Computed values

crystal & space group & case & functional & remark & result \\
\hline
Tl$_2$PdF$_6$ & No. 225 & -2.25% uniaxial strain along [110] & PET-MAD-S 1.6 (machine-learned potential) & - & E$_{strain}$ 0.757 meV atom⁻¹; uniaxial stress (+ tensile, − compressive) -0.614 GPa \\
Zn$_3$TeS$_2$ & No. 24 & +1% biaxial strain in the (001) plane & Stillinger-Weber (force field) & - & E$_{strain}$ 1.440 meV atom⁻¹; average of the two in-plane principal stresses (tension taken as positive) 1.036 GPa \\
Ag$_3$Ti & No. 194 & +2% biaxial strain in the (0001) plane, other dimensions held & DFT-r2SCAN & doubtful & E$_{strain}$ 10.14 meV atom⁻¹; average of the two in-plane principal stresses (tension taken as positive) 4.276 GPa \\
B$_7$P$_2$As$_3$Sb$_2$ & No. 160 & +3.6% biaxial strain in the (11-20) plane, other dimensions held & PET-MAD-S 1.6 (machine-learned potential) & - & E$_{strain}$ 36.97 meV atom⁻¹; average of the two in-plane principal stresses (tension taken as positive) 10.61 GPa \\
wurtzite ZnTe & P63mc & +2.4% biaxial strain in the (0001) plane & DFT-PBEsol & - & E$_{strain}$ 8.926 meV atom⁻¹; average of the two in-plane principal stresses (tension taken as positive) 2.363 GPa \\
CuAl2-type NiTa$_2$ & - & +2% biaxial strain in the (100) plane & EAM (force field) & - & E$_{strain}$ 4.961 meV atom⁻¹; average of the two in-plane principal stresses (tension taken as positive) 2.484 GPa \\
Mg2V2O7 & P-1 & -3% biaxial strain in the (010) plane, other dimensions held & DFT-PBEsol & - & E$_{strain}$ 14.60 meV atom⁻¹; average of the two in-plane principal stresses (tension taken as positive) -6.484 GPa \\
wurtzite zinc selenide & No. 186 & +0.5% uniaxial strain along [11-20] & rMS-RPBEl & - & E$_{strain}$ 0.193 meV atom⁻¹; uniaxial stress (+ tensile, − compressive) 0.374 GPa \\